{"formula": "amorphous InGaZnO4", "case": "Ga atom (neighbours O at 1.82, 1.83 and 1.85 Å; H at 1.63 Å; nearest metal Zn at 2.70 Å; 1.63 Å from the defect) at an O vacancy holding two H (charge +2; as one H on metal and a hydroxyl; the missing O was bonded to 1 In, 1 Ga and 1 Zn; nearest metals Zn at 1.9 Å, Ga at 2.0 Å, In at 2.5 Å, Ga at 2.7 Å and Ga at 3.1 Å)", "xc": "HSE06 on r2SCAN geometries", "remark": "such values missed their lab check; a learned potential made the glass", "quadrupole coupling C_Q of ⁷¹Ga [MHz]": -13.3, "field-gradient asymmetry η": 0.36}